Computed values

HSE06 on r2SCAN geometries predicts that an O atom (bonded to 2 In and 1 Ga; to 3 In and 1 Ga without the defect; 3.69 Å from the defect) at an O vacancy (charge 0; the missing O was bonded to 2 In and 1 Zn; nearest metals In at 1.6 Å, In at 1.9 Å, Zn at 3.4 Å, Zn at 3.4 Å and Zn at 3.5 Å) in reduced-density amorphous InGaZnO4 (ρ = 5.53 g cm⁻³) (remark: such values missed their lab check; a learned potential made the glass) has a ¹⁷O C_Q of 4.43 MHz. r2SCAN with semicore states gives an O atom (bonded to 1 In, 1 Ga and 1 Zn at 1.82 to 2.18 Å) in amorphous indium gallium zinc oxide with an atomic ratio of In:Ga:Zn = 2:1:1 (non-defective cell, melt-quench realization 3) (remark: such values missed their lab check; a learned potential made the glass; the sign means little, as η is near 1) a ¹⁷O C_Q of -3.56 MHz.